Computed values

[r2SCAN+rVV10//rev-vdW-DF2] SiH3Cl* on Si-terminated NiSi2(111) precovered by CO* at 7.8 nm⁻², 1.15 nm² surface supercell (remark: the same calculation in rev-vdW-DF2 missed its lab check on clean surfaces; the surface itself rearranges; the layer rearranges into a lower form than its reference; an adsorbed state may be short-lived; the layer has a lower arrangement that the search missed; the layer is metastable): E_ads (negative if bound) = -0.40 eV, E_ads − E_ads(clean surface), positive if weaker = -0.10 eV
[ωB97M-V//ωB97X-D3(BJ)] the gas-phase abstraction RhH(CO)4 + Cl → Rh(CO)4 + HCl (remark: this method missed its lab check on activation energies): ΔH‡(298 K) relative to separated reactants on the doublet surface = -69.3 kJ/mol
[DD-PBE0 on r2SCAN geometries] extra iridium atom in amorphous SiOₓ where x = 1.5, charge state 0, averaged over the lowest-energy site in each cell (remark: not checked against measurements; the glass is a bond-switching model): solution energy relative to an isolated Ir atom = -4.92 eV
[HSE06+D3(BJ)] interstitial H defect in the near-interface region of an amorphous HfO2/monolayer WS2 stack, ML WS2, d = 0.4 Å from interface 2, coordinated by 1 O for q = +1 and by 1 Hf for q = -1 (remark: one site in one model; one charge is only metastable; this method missed its lab check): CTL (+1/0) referenced to the VBM of single-layer WS2 = 4.25 eV, ε(+1/0) below the CBM of monolayer WS2 = -2.19 eV, (+1/0) charge transition level above the VBM of amorphous HfO2 = 5.60 eV, E_C − E_t (+1/0, a-HfO2) = -0.05 eV, CTL (+1/-1) referenced to the VBM of single-layer WS2 = 2.72 eV, ε(+1/-1) below the CBM of monolayer WS2 = -0.65 eV
[LAK on r2SCAN geometries] amorphous ternary oxide containing indium and gallium in a mole ratio of 1 to 1, In atom (bonded to 6 O; 2.66 Å from the defect) at interstitial H (charge +1; as a hydroxyl; nearest metals In at 2.5 Å, In at 2.6 Å, In at 2.7 Å, Ga at 2.8 Å and Ga at 2.8 Å) (remark: such values missed their lab check, which had only other elements; a learned potential made the glass; includes a lasting rearrangement of the glass): ¹¹⁵In quadrupolar coupling constant C_Q = -148 MHz
[r²SCAN] cubic zinc telluride [F-43m, No. 216], stretched along [100], otherwise unconstrained: relative change in volume ΔV/V_0 under 15% tensile strain = 5.7 %, relative change in volume ΔV/V_0 under 17.5% tensile strain = 6.9 %, relative change in volume ΔV/V_0 under 20% tensile strain = 8.2 %, relative change in volume ΔV/V_0 under 22.5% tensile strain = 9.7 %, relative change in volume ΔV/V_0 under 25% tensile strain = 11.2 %, relative change in volume ΔV/V_0 under 27.5% tensile strain = 12.7 %
[r²SCAN] alpha-Al2O3 [R-3c], W on Al's site, net spin 0 μB at charge -3 and 1 μB at charge -4 (remark: one charge is never the lowest (negative U); a lower electronic state was found; an unsure charge correction; a lower state was found; from an extrapolated curve; such values missed their lab check): ΔE_rel at q = -4, initial geometry q = -3 = 3.05 eV
[GGA-PBEsol] Σ3 (111)[1-10] symmetric tilt CSL boundary in CsCl-type RuAl with Al substituted by Cr, 1 solute atom per 0.62 nm² (remark: not checked against measurements; the fracture surfaces are metastable): free-surface minus interface segregation energy per solute atom (Rice-Wang, negative = embrittling), with the most stable site on either fracture surface = -0.91 eV
[r2SCAN with semicore states] amorphous In-Ga-Zn oxide (In:Ga:Zn = 5:1:6), O atom (bonded to 3 In and 1 Ga at 2.09 to 2.23 Å), defect-free, quenched sample 6 (remark: such values missed their lab check; a learned potential made the glass): NQCC C_Q for ¹⁷O = -2.08 MHz
[rev-vdW-DF2] PtSSe (Se-Pt-S from the top) on HfS2 halfway between AbC AcB and AbC BaC stacking, stacking listed bottom to top, anions in uppercase, layers strained to a common in-plane lattice constant (remark: not checked against measurements; sensitive to the choice of valence shells): E − E(AbC AcB) = 19.52 meV per unit cell, d_int (distance between the layers' facing atomic planes) = 3.040 angstrom
[G0W0@ωB97X-D3(BJ)//ωB97X-D3(BJ)] gaseous CoCp(C2Me2)(CO), name: (2-butyne)(carbonyl)(cyclopentadienyl)cobalt (remark: not checked against measurements): E_B of occupied level 19 (numbered from the HOMO, degenerate levels grouped) = 18.3 eV, E_B of occupied level 20 (numbered from the HOMO, degenerate levels grouped) = 21.7 eV, E_B of occupied level 21 (numbered from the HOMO, degenerate levels grouped) = 22.5 eV, E_B of occupied level 22 (numbered from the HOMO, degenerate levels grouped) = 23.5 eV, E_B of occupied level 23 (numbered from the HOMO, degenerate levels grouped) = 24.7 eV, E_B of occupied level 24 (numbered from the HOMO, degenerate levels grouped) = 27.0 eV
[GGA-PBEsol] hcp Co [P63/mmc], Re on Co's site next to a vacancy of Co, in the lowest form on its migration path (remark: a rival form or path lies close; the same calculation in RPBE missed its lab check): P_min, lowest principal value of the elastic dipole tensor P_ij (P > 0 for expansion) = -4.2 eV, median of the three elastic dipole tensor eigenvalues (positive when the crystal tends to expand) = -2.5 eV, largest eigenvalue of the defect force-dipole tensor (positive when the defect expands the lattice) = -1.2 eV